At the r²SCAN level, an In atom (with a share of the trapped electrons; neighbours O at 2.08, 2.22 and 2.28 Å; nearest metal Zn at 2.75 Å; 3.24 Å from the defect) at interstitial H (charge -1; as a hydroxyl; nearest metals Zn at 2.5 Å, Zn at 2.6 Å, Ga at 2.7 Å, Zn at 2.8 Å and Ga at 3.2 Å) in a-InGaZnO$_4$ (cooling rate 3 K/ps) (remark: not checked against measurements; a learned potential made the glass; metals trap two of the electrons, and in HSE06 such forms are almost never as stable as charge +1; includes a lasting rearrangement of the glass; without the cell's charged background, about 0.2 eV higher per unit of positive charge; with the core hole its sign may differ) shows an initial-state In 1s core-level binding energy shift relative to the In average in the defect-free film of 0.38 eV and an In 1s binding energy shift in the initial-state approximation, relative to the same atom without the defect of 0.37 eV.